DFT results

crystal	case	theory	remark	average Bader charge per cation in cation layer 1 from the P+ surface [e]	average Bader charge per cation in cation layer 2 from the P+ surface [e]	average Bader charge per cation in cation layer 3 from the P+ surface [e]	average Bader charge per cation in cation layer 4 from the P+ surface [e]	average Bader charge per cation in cation layer 5 from the P+ surface [e]	average Bader charge per cation in cation layer 6 from the P+ surface [e]
freestanding Hf0.5Zr0.5O2 membrane with (101) faces and 8 cation layers, derived from the polar oIII polymorph (Pca2_1)	polar axis c, Hf and Zr in alternate planes, with 1 × (O added as a peroxide) on each face per 37 Å² cell	r2SCAN+rVV10	not checked against measurements; it may have no barrier to the lower form; only metastable	2.61	2.65	2.68	2.67	2.67	2.69